Simulation summary

compound, system, method, remark, result
AlH3Cl(a) → AlH3(a) + Cl(a) on the Al-terminated (110) face of Al3Ta, -, rev-vdW-DF2, -, "Al–Cl distance in the transition state, breaking bond 2.50 Å; transition-state imaginary-mode wavenumber with immobile slab atoms, sign dropped 191 cm^-1; transition-state net Bader charge of the adsorbate -1.42 e; ZPE correction to the forward barrier -0.02 eV"
AlH(CH3)2Cl* → AlH(CH3)2* + Cl* on the Al-terminated θ-CuAl2(001) surface, -, rev-vdW-DF2, -, "Al–Cl distance in the transition state, breaking bond 4.25 Å; transition-state imaginary-mode wavenumber with immobile slab atoms, sign dropped 53 cm^-1; transition-state net Bader charge of the adsorbate -1.16 e; ZPE correction to the forward barrier -0.01 eV"
AlClF(a) → AlF(a) + Cl(a) on the Al-terminated (100) face of RuAl, -, rev-vdW-DF2, -, "Al–Cl distance in the transition state, breaking bond 3.77 Å; transition-state imaginary-mode wavenumber with immobile slab atoms, sign dropped 58 cm^-1; transition-state net Bader charge of the adsorbate -1.30 e; ZPE correction to the forward barrier -0.02 eV"
Al(N(CH3)2)Cl2* → Al(N(CH3)2)Cl* + Cl* on the Al-terminated Al3Ti(110) surface, -, rev-vdW-DF2, -, "Al–Cl distance in the transition state, breaking bond 3.31 Å; transition-state imaginary-mode wavenumber with immobile slab atoms, sign dropped 57 cm^-1; transition-state net Bader charge of the adsorbate -1.39 e; ZPE correction to the forward barrier -0.01 eV"
surface reaction AlHCl2_ads → AlHCl_ads + Cl_ads on single-crystal W(110), -, rev-vdW-DF2, -, "Al–Cl distance in the transition state, breaking bond 2.65 Å; transition-state imaginary-mode wavenumber with immobile slab atoms, sign dropped 66 cm^-1; transition-state net Bader charge of the adsorbate -0.46 e; ZPE correction to the forward barrier -0.01 eV"
reaction AlCpCl* → Al(Cp)* + Cl* on Al/Rh-terminated RhAl(110), -, rev-vdW-DF2, -, "Al–Cl distance in the transition state, breaking bond 2.56 Å; transition-state imaginary-mode wavenumber with immobile slab atoms, sign dropped 54 cm^-1; transition-state net Bader charge of the adsorbate 0.27 e; ZPE correction to the forward barrier 0.02 eV"
loss of Cl from Al(CH3CH(CH2)CH3)3Cl* to form Al(CH3CH(CH2)CH3)3* + Cl* on the Al-terminated (110) facet of γ-phase TiAl, -, rev-vdW-DF2, -, "Al–Cl distance in the transition state, breaking bond 4.32 Å; transition-state imaginary-mode wavenumber with immobile slab atoms, sign dropped 47 cm^-1; transition-state net Bader charge of the adsorbate -1.02 e; ZPE correction to the forward barrier -0.03 eV"
reaction AlCpCl* → Al(Cp)* + Cl* on Al/Sc-terminated Al3Sc(111), -, rev-vdW-DF2, -, "Al–Cl distance in the transition state, breaking bond 2.89 Å; transition-state imaginary-mode wavenumber with immobile slab atoms, sign dropped 76 cm^-1; transition-state net Bader charge of the adsorbate -0.55 e; ZPE correction to the forward barrier 0.02 eV"
the reaction AlHCl* → AlH* + Cl* on Al/Ni-terminated NiAl(110), -, rev-vdW-DF2, the saddle has no imaginary mode on a rigid slab, "Al–Cl distance in the transition state, breaking bond 3.42 Å; transition-state net Bader charge of the adsorbate 0.13 e; ZPE correction to the forward barrier -0.02 eV"
Al–Cl bond cleavage (Al(N(CH3)2)2Cl* → Al(N(CH3)2)2* + Cl*) on the Al/Ir termination of IrAl(110), -, rev-vdW-DF2, -, "Al–Cl distance in the transition state, breaking bond 3.06 Å; transition-state imaginary-mode wavenumber with immobile slab atoms, sign dropped 95 cm^-1; transition-state net Bader charge of the adsorbate -0.12 e; ZPE correction to the forward barrier -0.04 eV"
surface reaction AlH2Cl_ads → AlH2_ads + Cl_ads on single-crystal Cu(111), -, rev-vdW-DF2, -, "Al–Cl distance in the transition state, breaking bond 3.38 Å; transition-state imaginary-mode wavenumber with immobile slab atoms, sign dropped 65 cm^-1; transition-state net Bader charge of the adsorbate 0.12 e; ZPE correction to the forward barrier -0.03 eV"
reaction Al(iPr-amd)Cl2* → Al(iPr-amd)Cl* + Cl* on Al/Co-terminated CoAl(110), "iPr-amd: N,N'-diisopropylacetamidinate", rev-vdW-DF2, -, "Al–Cl distance in the transition state, breaking bond 3.01 Å; transition-state imaginary-mode wavenumber with immobile slab atoms, sign dropped 83 cm^-1; transition-state net Bader charge of the adsorbate -0.38 e; ZPE correction to the forward barrier 0.00 eV"